Computed values

TeO2 [Pbcn] / HSE06 hybrid DFT / computed band gap: 4.47 eV [observed: TeO2 (amorphous): optical gap = 3.79 eV (bulk glass)]
tetragonal LiFe4N4 (100) [I4/m] / r2SCAN meta-GGA / surface energy: 1.32 J/m²
cubic NaZn2 [Fd-3m] / r2SCAN meta-GGA / volume: 18.1 Å³ per atom
Li2MgCdHfO5 [Cm] / r2SCAN meta-GGA / shear modulus: 73 GPa / Young's modulus: 184 GPa
monoclinic GdSbO3 [P21/m] / r2SCAN meta-GGA / net moment: 0.00 μB per atom
orthorhombic Ac5Ge8 [Fdd2] / HSE06 hybrid DFT / energy of formation: -0.78 eV per atom
β-Li3PO4 (110) / r2SCAN meta-GGA / surface energy: 0.56 J/m²
InWO3 [P-1] / r2SCAN meta-GGA / energy of formation: -1.87 eV per atom
tetragonal LaTiBi [P4/nmm] / r2SCAN meta-GGA / bulk modulus: 66 GPa
Sc5CoSn3 [P63/mcm] / r2SCAN meta-GGA / net moment: 0.08 μB per atom
tetragonal RbK3Na2Al2H12 [P-4m2] / r2SCAN meta-GGA / energy to give off H2: 1.11 eV per molecule / mass that the first step gives off as H2: 3.20 %
triclinic SnGeC [P-1] / r2SCAN meta-GGA / largest atomic moment: 0.25 μB / magnetisation: 0.00 T / size of the spin polarisation at Fermi level: 0.00 % / lead of parallel spins over the best other order: -4 meV per magnetic atom